Simulation summary

DD-PBE0 on HSE06 geometries run on α-Al2O3 (space group R-3c), Ga on Al's site next to a vacancy of O, charge +1, spin 1/2, about C1 symmetry, nucleus: O with 3 Al at 1.83 to 1.98 Å and 1 Ga at 2.05 Å, 2.05 Å from the atom with the most spin (remark: this charge is never the stable one) finished: isotropic ¹⁷O hyperfine coupling a = -36.9 MHz, axial ¹⁷O hyperfine coupling b (A∥ = a + 2b) = -8.06 MHz, quadrupole coupling eQVzz/h of ¹⁷O = 2.91 MHz, net spin on the atom (in its Voronoi cell) = 0.048 electrons
r2SCAN on HSE06 geometries run on HfO2 (space group Pca21), defect pair of substitutional carbon on the oxygen site and substitutional fluorine on the oxygen site, charge 0, spin 1/2, on the O site with 3 Hf at a mean 2.10 Å and the O site with 4 Hf at a mean 2.18 Å, about C1 symmetry, nucleus: O with 4 Hf at 2.12 to 2.25 Å, 2.56 Å from the atom with the most spin (remark: this charge is never the stable one; the electron may be partly the host's own; in a test radical the isotropic part was over 25% off the all-electron value) finished: isotropic ¹⁷O hyperfine coupling a = -32.1 MHz, axial ¹⁷O hyperfine coupling b (A∥ = a + 2b) = -9.50 MHz
DD-PBE0 on HSE06 geometries run on ZrHfO4 (space group Pc), defect pair of substitutional lanthanum on the hafnium site and substitutional scandium on the hafnium site, polar orthorhombic phase, Hf and Zr in alternate (001) planes, charge -1, spin 1/2, about C1 symmetry, nucleus: O with 1 O at 2.08 Å, 2 Zr at 2.17 to 2.29 Å, 1 Hf at 2.20 Å and 1 Sc at 2.31 Å, 2.08 Å from the atom with the most spin (remark: this charge is never the stable one) finished: isotropic ¹⁷O hyperfine coupling a = -77.2 MHz, axial ¹⁷O hyperfine coupling b (A∥ = a + 2b) = -65.1 MHz, quadrupole coupling eQVzz/h of ¹⁷O = -6.43 MHz, net spin on the atom (in its Voronoi cell) = 0.401 electrons